At the DFT-LDA level, the (110) L21 AlAu2Mn surface (9.0 Å film) shows a magnetic moment of 1.03 μB per atom.